We ran a fit to the RPA's screening (on r²SCAN's bands) on ordered Ge$_{0.125}$Si$_{0.875}$O$_2$ (P3$_1$21) and found that its range-separation parameter is 1.37 Å⁻¹.
We ran DFT-HSE06 on Tl$_4$SiS$_4$ (Cc) (remark: with a line 87% as strong at 388 cm⁻¹) and found that its wavenumber of the most intense Raman band in the 150–450 cm⁻¹ region at the HSE06 level is 173 cm^-1.